Calculated properties

* HgMoO4 in C2/c, No. 15, -2.4% biaxial strain parallel to (100): PBEsol energy relative to the unstrained cell 4.316 meV/atom, mean in-plane stress, positive in tension -2.214 GPa
* TiV in Pm-3m: PBEsol (remark: not the ground state; doubtful) density 5.611 g/cm³, mean distance to the nearest neighbour 2.668 Å, lattice constant a 3.081 Å, mean distance from the V site to its 8 nearest neighbours 2.668 Å
* SrYGa in P4/nmm, No. 129: HISS+SOC density of states within about 0.2 eV of the Fermi level 0.175 states/eV per atom
* PdNiGe in P4/nmm: rev-vdW-DF2 lowest optical phonon at the zone centre (negative if imaginary) 89.75 cm⁻¹
* MoO3 in Cc, No. 9: HSE06 (remark: doubtful) lowest optical phonon at the zone centre (negative if imaginary) 18.67 cm⁻¹
* Mg2Zn2S3Se in Pm, No. 6: PBEsol+D3(BJ) volume 21.1 Å³/atom
* Mg2C3 in C2/m, No. 12, +3% biaxial strain parallel to (100): HSE06 calculated band gap 1.68 eV
* PbZnSn2Sb4 in I-4, No. 82, under 4.5 GPa: GAM density of states within about 0.2 eV of the Fermi level 0.482 states/eV per atom
* NiSe6Br2 in P-1, No. 2, at the lattice parameters of PdSe6Br2: PBE0 calculated band gap 2.53 eV
* MgH4O2Br2 in C2/m, No. 12: r2SCAN volume 15.9 Å³/atom
* Au2Ag in Immm, No. 71: optB88-vdW volume 18.3 Å³/atom
* CsZnTlCl4 in I4mm, No. 107: PET-MAD-S 1.6 (machine-learned potential) bulk modulus 16 GPa
* Hf2CrMn3 in R-3m, No. 166: MACE-MPA-0 (machine-learned potential) elastic constant C44 47.99 GPa, Poisson's ratio (Hill average) 0.357, longitudinal speed of sound in a polycrystal 4.881 km/s, transverse speed of sound in a polycrystal 2.305 km/s, elastic Debye temperature 316.1 K
* Zr2N2Te in P63/mmc, at 15 GPa: r2SCAN density of states within about 0.2 eV of the Fermi level 0.063 states/eV per atom
* Cs2PbBr4 in C2/m, No. 12, under biaxial strain of +2% in the (010) plane, other dimensions fixed: r2SCAN (remark: without LO-TO splitting) highest zone-center phonon frequency 120 cm-1
* tetragonal SrHfO3, +1.5% biaxial strain parallel to (110): optB88-vdW energy relative to the unstrained cell 7.038 meV/atom, mean in-plane stress, positive in tension 5.334 GPa